Relaxed structures from a DFT study of H2 adsorbed on Si-terminated MnP-type RhSi(011) (axes b < a < c) precovered with 18.9 F per nm²

They can include metastable forms and reference structures, such as a clean host or a free molecule. Learned potentials proposed many of the starting structures, and made any amorphous part.

A slab (F30H2Rh48Si48), relaxed in rev-vdW-DF2 with the first 48 atoms held:
128
Lattice="13.2151 0 0 -5.5688 11.9845 0 0 0 25" pbc="T T F"
Si 12.645 1.027 6
Si 5.431 1.414 6
Si 7.949 4.023 6
Si 0.735 4.41 6
Si 3.253 7.019 6
Si 9.255 7.406 6
Si -1.443 10.016 6
Si 4.559 10.403 6
Rh 10.353 0.718 6.726
Rh 1.421 2.201 6.726
Rh 5.657 3.714 6.726
Rh 9.94 5.197 6.726
Rh 0.961 6.71 6.726
Rh 5.244 8.194 6.726
Rh -3.735 9.707 6.726
Rh 0.548 11.19 6.726
Rh 3.475 0.243 6.992
Rh 7.711 1.756 6.992
Rh -1.221 3.239 6.992
Rh 3.015 4.752 6.992
Rh 7.298 6.235 6.992
Rh -1.681 7.748 6.992
Rh 2.602 9.231 6.992
Rh 6.838 10.744 6.992
Si 3.701 2.543 7.718
Si 9.702 2.93 7.718
Si -0.995 5.539 7.718
Si 5.006 5.926 7.718
Si 7.524 8.535 7.718
Si 0.31 8.922 7.718
Si 2.828 11.531 7.718
Si -4.386 11.918 7.718
Si 0.161 2.173 8.795
Si 6.162 2.559 8.795
Si 8.68 5.169 8.795
Si 1.466 5.556 8.795
Si 3.984 8.165 8.795
Si -3.23 8.552 8.795
Si -0.712 11.161 8.795
Si 5.289 11.548 8.795
Rh 6.848 0.35 9.521
Rh 11.084 1.863 9.521
Rh 2.152 3.346 9.521
Rh 6.388 4.859 9.521
Rh -2.544 6.343 9.521
Rh 1.692 7.856 9.521
Rh 5.975 9.339 9.521
Rh -3.004 10.852 9.521
Rh -0.967 8.92 9.748
Rh 7.562 11.896 9.743
Rh 4.209 1.388 9.771
Rh 8.434 2.918 9.812
Rh -0.442 4.416 9.814
Rh 3.752 5.914 9.769
Rh 8.053 7.393 9.775
Rh 3.379 10.405 9.804
Si 1.085 10.06 10.41
Si 9.14 0.732 10.536
Si 1.913 1.116 10.452
Si 4.425 3.716 10.516
Si 10.489 4.079 10.474
Si -0.257 6.759 10.525
Si 5.754 7.112 10.499
Si 8.356 9.733 10.535
Si 5.356 0.261 11.605
Si 11.654 0.7 11.626
Si 9.239 6.26 11.619
Si 2.29 6.722 11.632
Si 0.883 3.315 11.714
Si 6.895 3.537 11.677
Si 4.658 9.32 11.726
Rh 7.42 1.256 12.131
Rh 11.758 2.968 12.144
Rh 6.94 5.834 12.119
Rh 2.343 9.01 12.135
Rh 6.672 10.396 12.103
Rh -2.523 11.642 12.052
Rh 2.856 4.42 12.156
Rh -1.917 7.209 12.178
Rh 9.153 4.04 12.332
Rh -0.229 10.032 12.266
Rh 0.677 1.062 12.356
Rh 4.935 2.503 12.386
Rh 4.521 7.093 12.41
Rh 8.566 8.404 12.387
Rh 0.373 5.69 12.484
Rh 4.173 11.701 12.533
Si -2.552 9.399 12.761
H 2.564 0.371 13.541
H -2.251 11.898 13.718
F -1.375 4.71 13.899
F 2.351 10.974 13.889
F 0.921 8.542 14.127
Si 6.722 0.278 14.285
Si 7.154 10.186 14.35
Si 10.183 1.111 14.353
F 11.582 1.967 14.361
Si 2.862 3.825 14.408
F 9.521 4.805 14.438
F -2.021 6.874 14.428
Si 1.044 6.918 14.36
F -2.431 9.476 14.382
F 5.574 1.527 14.486
F 9.107 2.304 14.501
F 0.027 11.08 14.483
F 2.82 2.243 14.722
F 8.06 8.842 14.659
F 2.607 6.829 14.752
F -5.175 11.394 14.94
F 6.9 4.17 15.09
F 1.546 4.336 15.194
Si -2.379 5.441 15.201
F 4.103 4.381 15.254
F 5.277 7.273 15.301
F 5.947 10.005 15.378
F 10.23 0.356 15.741
F 7.431 0.549 15.691
F 0.258 6.7 15.725
F -1.583 4.512 16.215
F 9.963 6.219 16.312
F 3.589 8.88 16.41
Si 6.986 4.029 16.666
Si 4.642 7.743 16.686
F 8.429 3.549 17.06
F 5.923 2.996 17.18
F 6.706 5.444 17.296
F 3.917 6.523 17.361
F 5.78 8.267 17.63

A slab (F30H2Rh48Si48), relaxed in rev-vdW-DF2 with the first 48 atoms held:
128
Lattice="13.2151 0 0 -5.5688 11.9845 0 0 0 25" pbc="T T F"
Si 12.645 1.027 6
Si 5.431 1.414 6
Si 7.949 4.023 6
Si 0.735 4.41 6
Si 3.253 7.019 6
Si 9.255 7.406 6
Si -1.443 10.016 6
Si 4.559 10.403 6
Rh 10.353 0.718 6.726
Rh 1.421 2.201 6.726
Rh 5.657 3.714 6.726
Rh 9.94 5.197 6.726
Rh 0.961 6.71 6.726
Rh 5.244 8.194 6.726
Rh -3.735 9.707 6.726
Rh 0.548 11.19 6.726
Rh 3.475 0.243 6.992
Rh 7.711 1.756 6.992
Rh -1.221 3.239 6.992
Rh 3.015 4.752 6.992
Rh 7.298 6.235 6.992
Rh -1.681 7.748 6.992
Rh 2.602 9.231 6.992
Rh 6.838 10.744 6.992
Si 3.701 2.543 7.718
Si 9.702 2.93 7.718
Si -0.995 5.539 7.718
Si 5.006 5.926 7.718
Si 7.524 8.535 7.718
Si 0.31 8.922 7.718
Si 2.828 11.531 7.718
Si -4.386 11.918 7.718
Si 0.161 2.173 8.795
Si 6.162 2.559 8.795
Si 8.68 5.169 8.795
Si 1.466 5.556 8.795
Si 3.984 8.165 8.795
Si -3.23 8.552 8.795
Si -0.712 11.161 8.795
Si 5.289 11.548 8.795
Rh 6.848 0.35 9.521
Rh 11.084 1.863 9.521
Rh 2.152 3.346 9.521
Rh 6.388 4.859 9.521
Rh -2.544 6.343 9.521
Rh 1.692 7.856 9.521
Rh 5.975 9.339 9.521
Rh -3.004 10.852 9.521
Rh 4.236 1.413 9.773
Rh 8.443 2.917 9.815
Rh -0.469 4.398 9.777
Rh 3.735 5.905 9.799
Rh 8.048 7.404 9.765
Rh -0.97 8.924 9.835
Rh 3.373 10.398 9.774
Rh 7.554 11.902 9.795
Si 1.951 1.08 10.423
Si 5.761 7.08 10.433
Si 1.097 10.08 10.413
Si 10.469 4.078 10.47
Si -0.259 6.72 10.508
Si 9.125 0.723 10.583
Si 4.42 3.724 10.601
Si 8.266 9.74 10.555
Si 5.503 0.343 11.579
Si 11.608 0.654 11.623
Si 0.826 3.361 11.604
Si 6.934 3.638 11.622
Si 9.256 6.287 11.567
Si 2.21 6.648 11.625
Si 4.66 9.331 11.616
Si -2.462 9.55 11.909
Rh 11.74 2.962 12.095
Rh 6.972 5.918 12.095
Rh -1.92 7.233 12.104
Rh 2.346 8.948 12.096
Rh -2.372 11.939 12.064
Rh 7.486 1.337 12.209
Rh 0.608 1.097 12.282
Rh 2.798 4.37 12.251
Rh 4.433 7.065 12.294
Rh -0.15 10.13 12.284
Rh 9.172 4.108 12.357
Rh 8.744 8.495 12.384
Rh 6.756 10.38 12.351
Rh 0.306 5.653 12.487
Rh 5.046 2.722 12.602
Rh 4.166 11.695 12.578
F 3.165 1.825 13.573
F -2.131 9.665 13.599
F 2.298 10.739 13.704
F 6.974 7.775 13.815
F -1.456 4.893 13.875
F 0.605 8.426 14.147
F -3.711 11.619 14.103
F 11.398 2.187 14.204
F 6.766 5.166 14.233
Si 6.8 0.105 14.265
Si 2.161 3.186 14.312
F -2.269 7.025 14.262
Si 8.132 10.737 14.292
Si 10.051 1.247 14.358
F 0.924 2.084 14.37
Si 5.468 4.173 14.437
Si 0.842 6.839 14.442
F 4.679 7.829 14.351
Si 5.854 9.005 14.369
F 8.941 2.422 14.507
F 9.406 5.013 14.483
F 0.071 10.935 14.461
F 5.697 1.31 14.599
F 4.729 10.203 14.593
F 4.322 5.272 14.672
F 1.2 4.407 14.909
F 8.801 9.416 14.926
F 2.298 6.864 15.065
Si -2.429 5.58 15.184
F 7.408 11.57 15.437
F 7.641 0.231 15.615
F 3.068 3.041 15.622
F -0.168 6.544 15.657
F 10.276 0.629 15.789
F 5.809 3.543 15.842
F 6.407 8.987 15.862
F -1.875 4.398 16.11
F 10.202 6.472 16.379
H 7.311 6.446 16.995
H 6.874 5.899 17.267

A slab (F30H2Rh48Si48), relaxed in rev-vdW-DF2 with the first 48 atoms held:
128
Lattice="13.2151 0 0 -5.5688 11.9845 0 0 0 25" pbc="T T F"
Si 12.645 1.027 6
Si 5.431 1.414 6
Si 7.949 4.023 6
Si 0.735 4.41 6
Si 3.253 7.019 6
Si 9.255 7.406 6
Si -1.443 10.016 6
Si 4.559 10.403 6
Rh 10.353 0.718 6.726
Rh 1.421 2.201 6.726
Rh 5.657 3.714 6.726
Rh 9.94 5.197 6.726
Rh 0.961 6.71 6.726
Rh 5.244 8.194 6.726
Rh -3.735 9.707 6.726
Rh 0.548 11.19 6.726
Rh 3.475 0.243 6.992
Rh 7.711 1.756 6.992
Rh -1.221 3.239 6.992
Rh 3.015 4.752 6.992
Rh 7.298 6.235 6.992
Rh -1.681 7.748 6.992
Rh 2.602 9.231 6.992
Rh 6.838 10.744 6.992
Si 3.701 2.543 7.718
Si 9.702 2.93 7.718
Si -0.995 5.539 7.718
Si 5.006 5.926 7.718
Si 7.524 8.535 7.718
Si 0.31 8.922 7.718
Si 2.828 11.531 7.718
Si -4.386 11.918 7.718
Si 0.161 2.173 8.795
Si 6.162 2.559 8.795
Si 8.68 5.169 8.795
Si 1.466 5.556 8.795
Si 3.984 8.165 8.795
Si -3.23 8.552 8.795
Si -0.712 11.161 8.795
Si 5.289 11.548 8.795
Rh 6.848 0.35 9.521
Rh 11.084 1.863 9.521
Rh 2.152 3.346 9.521
Rh 6.388 4.859 9.521
Rh -2.544 6.343 9.521
Rh 1.692 7.856 9.521
Rh 5.975 9.339 9.521
Rh -3.004 10.852 9.521
Rh 4.236 1.413 9.773
Rh 8.443 2.917 9.815
Rh -0.469 4.398 9.777
Rh 3.735 5.905 9.799
Rh 8.048 7.404 9.765
Rh -0.97 8.924 9.835
Rh 3.373 10.398 9.774
Rh 7.554 11.902 9.795
Si 1.952 1.08 10.423
Si 5.761 7.08 10.433
Si 1.097 10.08 10.413
Si 10.469 4.078 10.47
Si -0.259 6.72 10.508
Si 9.125 0.723 10.583
Si 4.42 3.724 10.601
Si 8.266 9.74 10.555
Si 5.503 0.342 11.578
Si 11.608 0.653 11.623
Si 0.826 3.361 11.604
Si 6.934 3.638 11.622
Si 9.256 6.288 11.567
Si 2.209 6.648 11.626
Si 4.661 9.331 11.616
Si -2.462 9.55 11.91
Rh 11.74 2.962 12.094
Rh 6.972 5.919 12.094
Rh -1.92 7.233 12.104
Rh 2.347 8.948 12.096
Rh -2.372 11.94 12.064
Rh 7.485 1.337 12.209
Rh 0.608 1.098 12.282
Rh 2.798 4.371 12.251
Rh 4.433 7.065 12.294
Rh -0.15 10.13 12.284
Rh 9.173 4.109 12.358
Rh 8.744 8.495 12.385
Rh 6.756 10.38 12.351
Rh 0.306 5.653 12.487
Rh 5.046 2.723 12.602
Rh 4.165 11.695 12.578
F 3.165 1.824 13.572
F -2.134 9.667 13.6
F 2.295 10.737 13.704
F 6.975 7.777 13.817
F -1.454 4.891 13.877
F 0.589 8.426 14.15
F -3.713 11.621 14.103
F 11.398 2.187 14.203
F 6.764 5.168 14.232
Si 6.8 0.105 14.264
Si 2.163 3.187 14.312
F -2.267 7.025 14.261
Si 8.131 10.738 14.293
Si 10.05 1.248 14.358
F 0.925 2.087 14.371
Si 5.467 4.175 14.437
Si 0.838 6.841 14.442
F 4.679 7.829 14.351
Si 5.854 9.006 14.369
F 8.941 2.424 14.506
F 9.407 5.016 14.484
F 0.069 10.938 14.461
F 5.699 1.312 14.599
F 4.727 10.202 14.591
F 4.321 5.272 14.676
F 1.206 4.409 14.911
F 8.8 9.419 14.929
F 2.295 6.873 15.061
Si -2.427 5.579 15.185
F 7.405 11.572 15.437
F 7.641 0.23 15.614
F 3.072 3.038 15.621
F -0.168 6.538 15.659
F 10.274 0.63 15.789
F 5.812 3.545 15.842
F 6.405 8.989 15.862
F -1.877 4.395 16.111
F -3.007 6.473 16.38
H 7.333 6.454 16.973
H 6.901 5.902 17.241

A slab (F30H2Rh48Si48), relaxed in rev-vdW-DF2 with the first 48 atoms held:
128
Lattice="13.2151 0 0 -5.5688 11.9845 0 0 0 25" pbc="T T F"
Si 12.645 1.027 6
Si 5.431 1.414 6
Si 7.949 4.023 6
Si 0.735 4.41 6
Si 3.253 7.019 6
Si 9.255 7.406 6
Si -1.443 10.016 6
Si 4.559 10.403 6
Rh 10.353 0.718 6.726
Rh 1.421 2.201 6.726
Rh 5.657 3.714 6.726
Rh 9.94 5.197 6.726
Rh 0.961 6.71 6.726
Rh 5.244 8.194 6.726
Rh -3.735 9.707 6.726
Rh 0.548 11.19 6.726
Rh 3.475 0.243 6.992
Rh 7.711 1.756 6.992
Rh -1.221 3.239 6.992
Rh 3.015 4.752 6.992
Rh 7.298 6.235 6.992
Rh -1.681 7.748 6.992
Rh 2.602 9.231 6.992
Rh 6.838 10.744 6.992
Si 3.701 2.543 7.718
Si 9.702 2.93 7.718
Si -0.995 5.539 7.718
Si 5.006 5.926 7.718
Si 7.524 8.535 7.718
Si 0.31 8.922 7.718
Si 2.828 11.531 7.718
Si -4.386 11.918 7.718
Si 0.161 2.173 8.795
Si 6.162 2.559 8.795
Si 8.68 5.169 8.795
Si 1.466 5.556 8.795
Si 3.984 8.165 8.795
Si -3.23 8.552 8.795
Si -0.712 11.161 8.795
Si 5.289 11.548 8.795
Rh 6.848 0.35 9.521
Rh 11.084 1.863 9.521
Rh 2.152 3.346 9.521
Rh 6.388 4.859 9.521
Rh -2.544 6.343 9.521
Rh 1.692 7.856 9.521
Rh 5.975 9.339 9.521
Rh -3.004 10.852 9.521
Rh 4.236 1.413 9.773
Rh 8.443 2.917 9.815
Rh -0.469 4.398 9.777
Rh 3.735 5.905 9.799
Rh 8.049 7.404 9.766
Rh -0.97 8.924 9.836
Rh 3.373 10.398 9.774
Rh 7.554 11.902 9.795
Si 1.952 1.08 10.424
Si 5.761 7.08 10.433
Si 1.096 10.08 10.413
Si 10.469 4.078 10.47
Si -0.26 6.72 10.508
Si 9.125 0.722 10.583
Si 4.421 3.723 10.601
Si 8.266 9.74 10.554
Si 5.503 0.344 11.579
Si 11.607 0.653 11.622
Si 0.826 3.359 11.604
Si 6.934 3.638 11.623
Si 9.255 6.287 11.567
Si 2.209 6.649 11.625
Si 4.661 9.331 11.615
Si -2.461 9.55 11.91
Rh 11.74 2.962 12.094
Rh 6.971 5.918 12.096
Rh -1.921 7.232 12.105
Rh 2.347 8.949 12.095
Rh -2.372 11.939 12.064
Rh 7.487 1.337 12.209
Rh 2.798 4.37 12.248
Rh 0.607 1.095 12.281
Rh 4.432 7.066 12.293
Rh -0.149 10.132 12.284
Rh 9.172 4.107 12.357
Rh 8.744 8.496 12.384
Rh 6.756 10.381 12.351
Rh 0.306 5.654 12.486
Rh 5.047 2.724 12.603
Rh 4.166 11.694 12.579
F 3.169 1.824 13.583
F -2.128 9.663 13.6
F 2.296 10.733 13.702
F 6.969 7.775 13.81
F -1.461 4.893 13.868
F -3.708 11.616 14.103
F 11.398 2.188 14.202
F 6.762 5.17 14.242
F 0.59 8.43 14.152
Si 6.807 0.106 14.266
Si 2.159 3.182 14.309
F -2.274 7.024 14.264
F 4.674 7.834 14.349
Si 8.134 10.735 14.29
Si 10.053 1.246 14.36
F 0.925 2.076 14.371
Si 5.462 4.178 14.437
Si 0.834 6.845 14.44
Si 5.854 9.007 14.369
F 8.941 2.42 14.511
F 9.405 5.007 14.485
F 0.069 10.946 14.461
F 5.717 1.322 14.608
F 4.732 10.206 14.596
F 4.314 5.279 14.661
F 1.188 4.404 14.887
F 8.802 9.41 14.919
F 2.292 6.87 15.059
Si -2.43 5.577 15.184
F 7.412 11.564 15.44
F 7.652 0.221 15.615
F 3.06 3.053 15.624
F -0.173 6.541 15.655
F 10.283 0.63 15.791
F 5.793 3.559 15.85
F 6.406 8.978 15.861
F -1.866 4.396 16.105
F 10.199 6.462 16.382
H 2.187 5.238 17.818
H 1.447 5.199 17.939

A slab (F30H2Rh48Si48), relaxed in rev-vdW-DF2 with the first 48 atoms held:
128
Lattice="13.2151 0 0 -5.5688 11.9845 0 0 0 25" pbc="T T F"
Si 12.645 1.027 6
Si 5.431 1.414 6
Si 7.949 4.023 6
Si 0.735 4.41 6
Si 3.253 7.019 6
Si 9.255 7.406 6
Si -1.443 10.016 6
Si 4.559 10.403 6
Rh 10.353 0.718 6.726
Rh 1.421 2.201 6.726
Rh 5.657 3.714 6.726
Rh 9.94 5.197 6.726
Rh 0.961 6.71 6.726
Rh 5.244 8.194 6.726
Rh -3.735 9.707 6.726
Rh 0.548 11.19 6.726
Rh 3.475 0.243 6.992
Rh 7.711 1.756 6.992
Rh -1.221 3.239 6.992
Rh 3.015 4.752 6.992
Rh 7.298 6.235 6.992
Rh -1.681 7.748 6.992
Rh 2.602 9.231 6.992
Rh 6.838 10.744 6.992
Si 3.701 2.543 7.718
Si 9.702 2.93 7.718
Si -0.995 5.539 7.718
Si 5.006 5.926 7.718
Si 7.524 8.535 7.718
Si 0.31 8.922 7.718
Si 2.828 11.531 7.718
Si -4.386 11.918 7.718
Si 0.161 2.173 8.795
Si 6.162 2.559 8.795
Si 8.68 5.169 8.795
Si 1.466 5.556 8.795
Si 3.984 8.165 8.795
Si -3.23 8.552 8.795
Si -0.712 11.161 8.795
Si 5.289 11.548 8.795
Rh 6.848 0.35 9.521
Rh 11.084 1.863 9.521
Rh 2.152 3.346 9.521
Rh 6.388 4.859 9.521
Rh -2.544 6.343 9.521
Rh 1.692 7.856 9.521
Rh 5.975 9.339 9.521
Rh -3.004 10.852 9.521
Rh 3.736 5.923 9.747
Rh 4.205 1.387 9.759
Rh 8.434 2.908 9.816
Rh -0.455 4.385 9.8
Rh 8.059 7.403 9.769
Rh -0.95 8.931 9.762
Rh 3.364 10.38 9.759
Rh 7.548 11.882 9.763
Si 1.948 1.091 10.413
Si -0.28 6.726 10.437
Si 5.782 7.084 10.42
Si 1.076 10.079 10.434
Si 4.452 3.73 10.481
Si 10.47 4.096 10.505
Si 9.091 0.719 10.559
Si 8.379 9.75 10.612
Si 5.378 0.364 11.608
Si 11.621 0.591 11.619
Si 2.182 6.67 11.648
Si 4.696 9.322 11.637
Si 0.82 3.28 11.711
Si 6.967 3.559 11.723
Si 9.231 6.33 11.668
Rh 11.751 2.893 12.107
Rh 2.794 4.411 12.073
Rh 6.93 5.85 12.109
Rh 2.396 8.964 12.091
Rh -2.459 11.579 12.057
Rh 4.427 6.987 12.25
Rh -1.864 7.073 12.169
Rh 0.667 0.958 12.254
Rh 7.392 1.248 12.316
Rh 4.942 2.621 12.38
Rh 9.22 4.131 12.388
Rh 0.263 5.568 12.373
Rh 0.01 10.206 12.406
Rh 6.76 10.343 12.406
Rh 8.87 8.568 12.464
Rh 4.108 11.639 12.488
Si -2.185 9.318 12.805
H 3.002 0.548 13.483
F 7.096 7.626 13.802
H -2.366 11.717 13.766
F -0.687 6.726 13.876
Si 9.78 1.302 14.18
F 11.303 2.008 14.213
F 4.825 7.477 14.347
Si 5.872 8.802 14.297
Si 6.438 0.858 14.437
F 9.027 2.756 14.396
Si 2.961 4.373 14.385
F -1.876 9.297 14.411
F 0.699 0.661 14.489
F 1.969 8.671 14.541
Si 7.619 11.149 14.493
F 4.959 1.542 14.638
F 4.576 9.828 14.553
F 0.508 11.26 14.675
F 4.483 4.448 14.925
F 10.352 5.237 14.886
F 2.37 3.037 15.049
F 7.242 5.016 15
F 2.219 5.583 15.141
F -4.414 10.265 15.113
F -0.499 4.267 15.178
F 9.691 0.621 15.608
F 6.564 11.469 15.639
F 7.144 1.292 15.793
F 6.481 8.852 15.776
Si -1.739 4.873 15.946
Si 2.066 8.797 16.138
F 2.386 10.284 16.517
Si 7.065 5.187 16.567
F 3.199 7.855 16.669
F 0.672 8.372 16.715
F -1.33 6.138 16.771
F 10.899 3.766 16.902
F 5.922 6.215 16.874
F 8.431 5.721 17.144
F 6.728 3.796 17.208

A slab (F30H2Rh48Si48), relaxed in rev-vdW-DF2 with the first 48 atoms held:
128
Lattice="13.2151 0 0 -5.5688 11.9845 0 0 0 22.5" pbc="T T F"
Si 12.645 1.027 6
Si 5.431 1.414 6
Si 7.949 4.023 6
Si 0.735 4.41 6
Si 3.253 7.019 6
Si 9.255 7.406 6
Si -1.443 10.016 6
Si 4.559 10.403 6
Rh 10.353 0.718 6.726
Rh 1.421 2.201 6.726
Rh 5.657 3.714 6.726
Rh 9.94 5.197 6.726
Rh 0.961 6.71 6.726
Rh 5.244 8.194 6.726
Rh -3.735 9.707 6.726
Rh 0.548 11.19 6.726
Rh 3.475 0.243 6.992
Rh 7.711 1.756 6.992
Rh -1.221 3.239 6.992
Rh 3.015 4.752 6.992
Rh 7.298 6.235 6.992
Rh -1.681 7.748 6.992
Rh 2.602 9.231 6.992
Rh 6.838 10.744 6.992
Si 3.701 2.543 7.718
Si 9.702 2.93 7.718
Si -0.995 5.539 7.718
Si 5.006 5.926 7.718
Si 7.524 8.535 7.718
Si 0.31 8.922 7.718
Si 2.828 11.531 7.718
Si -4.386 11.918 7.718
Si 0.161 2.173 8.795
Si 6.162 2.559 8.795
Si 8.68 5.169 8.795
Si 1.466 5.556 8.795
Si 3.984 8.165 8.795
Si -3.23 8.552 8.795
Si -0.712 11.161 8.795
Si 5.289 11.548 8.795
Rh 6.848 0.35 9.521
Rh 11.084 1.863 9.521
Rh 2.152 3.346 9.521
Rh 6.388 4.859 9.521
Rh -2.544 6.343 9.521
Rh 1.692 7.856 9.521
Rh 5.975 9.339 9.521
Rh -3.004 10.852 9.521
Rh 4.218 1.401 9.739
Rh 8.444 2.911 9.835
Rh -0.469 4.398 9.772
Rh 3.729 5.916 9.75
Rh 8.05 7.395 9.766
Rh -0.962 8.932 9.841
Rh 3.373 10.394 9.783
Rh 7.558 11.881 9.79
Si 1.941 1.095 10.435
Si 5.77 7.078 10.43
Si 1.104 10.089 10.413
Si 4.447 3.72 10.488
Si 10.47 4.091 10.478
Si -0.262 6.719 10.494
Si 9.144 0.718 10.596
Si 8.307 9.728 10.579
Si 5.492 0.438 11.595
Si 9.219 6.282 11.616
Si 2.147 6.657 11.645
Si 4.645 9.3 11.627
Si 11.69 0.612 11.654
Si 0.809 3.367 11.669
Si 6.971 3.584 11.711
Rh 11.75 2.929 12.079
Rh 2.814 4.404 12.093
Rh 6.909 5.85 12.126
Rh -1.922 7.182 12.116
Rh 2.346 8.946 12.105
Rh -2.337 11.939 12.059
Rh 4.388 6.983 12.245
Si -2.412 9.52 12.179
Rh 0.716 1.137 12.333
Rh 7.496 1.309 12.255
Rh -0.111 10.186 12.28
Rh 4.958 2.652 12.423
Rh 9.226 4.107 12.387
Rh 0.251 5.601 12.427
Rh 8.747 8.489 12.425
Rh 6.71 10.292 12.369
Rh 4.195 11.679 12.572
F 6.916 7.599 13.826
F -2.111 9.75 13.834
F 11.491 2.21 14.188
F -1.843 6.968 14.242
F -4.124 11.794 14.17
H 3.627 0.941 14.333
Si 5.711 8.806 14.305
F 0.354 11.125 14.332
Si 6.909 0.482 14.367
Si 10.138 1.243 14.35
Si 2.893 4.171 14.389
F 4.628 7.522 14.371
Si 7.899 10.67 14.382
F 9.923 5.113 14.474
F 4.473 9.911 14.503
H 3.708 0.249 14.641
F 9.065 2.437 14.615
F -0.527 5.076 14.638
F 1.767 8.546 14.631
F 4.348 3.567 14.818
F 6.939 4.876 14.792
F 1.864 3.106 15.01
F 8.744 9.44 14.982
F 6.103 1.483 15.316
Si -1.95 5.541 15.344
F 2.74 5.492 15.28
F 2.475 11.846 15.324
F 7.147 11.377 15.588
F 10.436 0.614 15.767
F 6.259 8.852 15.805
Si 1.668 8.403 16.222
F 11.194 4.221 16.272
Si 7.018 5.152 16.357
F -2.055 6.602 16.522
F 0.797 7.137 16.533
F 8.11 6.253 16.605
F 5.614 5.656 16.844
F 3.109 8.26 16.816
F 0.962 9.684 16.787
F 7.409 3.819 17.084

A slab (F30H2Rh48Si48), relaxed in rev-vdW-DF2 with the first 48 atoms held:
128
Lattice="13.2151 0 0 -5.5688 11.9845 0 0 0 22.5" pbc="T T F"
Si 12.645 1.027 6
Si 5.431 1.414 6
Si 7.949 4.023 6
Si 0.735 4.41 6
Si 3.253 7.019 6
Si 9.255 7.406 6
Si -1.443 10.016 6
Si 4.559 10.403 6
Rh 10.353 0.718 6.726
Rh 1.421 2.201 6.726
Rh 5.657 3.714 6.726
Rh 9.94 5.197 6.726
Rh 0.961 6.71 6.726
Rh 5.244 8.194 6.726
Rh -3.735 9.707 6.726
Rh 0.548 11.19 6.726
Rh 3.475 0.243 6.992
Rh 7.711 1.756 6.992
Rh -1.221 3.239 6.992
Rh 3.015 4.752 6.992
Rh 7.298 6.235 6.992
Rh -1.681 7.748 6.992
Rh 2.602 9.231 6.992
Rh 6.838 10.744 6.992
Si 3.701 2.543 7.718
Si 9.702 2.93 7.718
Si -0.995 5.539 7.718
Si 5.006 5.926 7.718
Si 7.524 8.535 7.718
Si 0.31 8.922 7.718
Si 2.828 11.531 7.718
Si -4.386 11.918 7.718
Si 0.161 2.173 8.795
Si 6.162 2.559 8.795
Si 8.68 5.169 8.795
Si 1.466 5.556 8.795
Si 3.984 8.165 8.795
Si -3.23 8.552 8.795
Si -0.712 11.161 8.795
Si 5.289 11.548 8.795
Rh 6.848 0.35 9.521
Rh 11.084 1.863 9.521
Rh 2.152 3.346 9.521
Rh 6.388 4.859 9.521
Rh -2.544 6.343 9.521
Rh 1.692 7.856 9.521
Rh 5.975 9.339 9.521
Rh -3.004 10.852 9.521
Rh 4.228 1.41 9.743
Rh 8.448 2.924 9.811
Rh -0.457 4.4 9.804
Rh 3.733 5.907 9.759
Rh 8.049 7.403 9.752
Rh -0.966 8.929 9.848
Rh 3.374 10.396 9.797
Rh 7.55 11.896 9.77
Si 1.95 1.113 10.419
Si 5.772 7.079 10.417
Si 4.438 3.716 10.526
Si 10.488 4.077 10.499
Si -0.28 6.723 10.53
Si 1.099 10.077 10.457
Si 9.135 0.723 10.567
Si 8.261 9.748 10.573
Si 5.499 0.409 11.589
Si 11.617 0.638 11.63
Si 9.239 6.263 11.558
Si 2.19 6.681 11.596
Si 4.69 9.307 11.649
Si 0.83 3.282 11.699
Si 6.926 3.606 11.657
Si -2.478 9.555 11.887
Rh -2.345 11.964 12.018
Rh 11.765 2.943 12.126
Rh 2.779 4.416 12.114
Rh 6.924 5.863 12.108
Rh -1.946 7.229 12.147
Rh 2.38 8.953 12.126
Rh 7.507 1.35 12.194
Rh 4.428 6.992 12.249
Rh 0.66 0.983 12.273
Rh -0.171 10.173 12.317
Rh 9.171 4.111 12.366
Rh 8.733 8.455 12.362
Rh 6.742 10.341 12.428
Rh 4.971 2.629 12.454
Rh 0.311 5.72 12.527
Rh 4.158 11.687 12.57
F -2.58 10.014 13.548
F 7.137 7.59 13.82
F 2.234 10.884 13.803
F 11.445 2.11 14.248
F -2.368 6.885 14.247
Si 6.79 0.263 14.314
Si 10.032 1.261 14.325
F 8.978 2.51 14.333
Si 0.631 7.273 14.254
F 4.854 7.43 14.349
F 2.068 8.06 14.311
F -0.337 8.572 14.266
Si 5.886 8.753 14.346
Si 2.686 4.199 14.421
F -1.258 4.821 14.418
F -0.035 11.189 14.45
F 0.843 0.489 14.464
F 9.273 5.16 14.497
Si 7.677 11.028 14.533
F 5.842 1.628 14.558
F 4.626 9.795 14.578
H 3.259 0.85 14.695
H 3.408 0.114 14.773
F 6.355 4.835 14.836
F 3.826 3.169 14.921
F 1.335 3.589 15.029
F 2.985 5.536 15.245
F -4.465 10.079 15.225
Si -2.514 5.423 15.299
F 6.625 11.438 15.648
F 7.496 0.331 15.738
F 0.45 6.633 15.694
F 10.018 0.72 15.801
F 6.473 8.753 15.829
F 10.557 4.083 16.191
Si 6.633 4.746 16.402
F -2.412 6.437 16.517
F 7.301 3.364 16.719
F 7.597 5.922 16.795
F 5.269 4.888 17.163
